When Fe7Co4Pd3 (P4/mmm) is calculated with DFT (r2SCAN) (remark: doubtful: it includes the strain energy of another functional's geometry), the formation energy is -0.16 eV per atom.

We ran SevenNet-l3i5 (machine-learned potential) on orthorhombic HfTi<sub>2</sub>NbSi<sub>8</sub> (Amm2, No. 38) and found that its formation energy is -0.56 eV per atom.

We ran DFT (PBE) on RuCoPtSi6 (P-3m1) (P-3m1 order with 33% unlike pairs) (remark: doubtful: it includes the strain energy of another functional's geometry) and found that its formation energy is -0.37 eV per atom.

When Ti2Si3C5 (P3m1) is calculated with DFT (PBE), the formation energy is -0.16 eV per atom.

We ran DFT (PBE) on Sr₂HfRuO₆ (P4/mbm, #127) (remark: doubtful: it includes the strain energy of another functional's geometry) and found that its formation energy is -2.50 eV per atom.

When orthorhombic FeCo<sub>2</sub>Ni<sub>4</sub>Cu (Pmm2, No. 25) is calculated with DFT (PBE) (remark: doubtful: it includes the strain energy of another functional's geometry), the formation energy is 0.02 eV per atom.

We ran DFT (PBEsol) on orthorhombic Mn<sub>3</sub>Co<sub>2</sub>RuGe<sub>6</sub> (Cmmm, No. 65) and found that its formation energy is -0.17 eV per atom.

When Sr2CrCoO6 (P4/mmm) is calculated with DFT (PBEsol), the formation energy is -2.18 eV per atom.

We ran DFT-LDA on monoclinic TaNbWSi<sub>6</sub> (P2, No. 3) (remark: doubtful: it includes the strain energy of another functional's geometry) and found that its formation energy is -0.52 eV per atom.

We ran SevenNet-l3i5 (machine-learned potential) on hexagonal InBN<sub>2</sub> (P-6m2, No. 187) (remark: doubtful: it includes the strain energy of another functional's geometry) and found that its formation energy is 1.09 eV per atom.

We ran DFT (PBE) on RbLiNb2O6 (R32) and found that its formation energy is -2.44 eV per atom.

When monoclinic GaAlBP<sub>3</sub> (Cm, No. 8) is calculated with rev-vdW-DF2, the formation energy is -0.13 eV per atom.

We ran DFT (PBE) on NaCo₃B (P6/mmm, #191) and found that its formation energy is 0.25 eV per atom.

We ran MACE-MPA-0 (machine-learned potential) on rhombohedral MgZnGeSiO<sub>6</sub> (R3, No. 146) and found that its formation energy is -2.28 eV per atom.

We ran PET-OMat-S (machine-learned potential) on CuAu-I GaAlAs<sub>2</sub> and found that its formation energy is -0.41 eV per atom.

We ran PET-MAD-S 1.6+D3(BJ) (machine-learned potential) on Ru4Ge3C (R3) and found that its formation energy is 0.02 eV per atom.